Computed values

rev-vdW-DF2 predicts that CaI2·2H2O (space group C2/m) has a magnetic moment per atom of 0.00 μB/atom.
r2SCAN+rVV10 predicts that TaNbO2I4 (space group Cm) (remark: without LO-TO splitting) has a top zone-centre optical mode of 394 1/cm.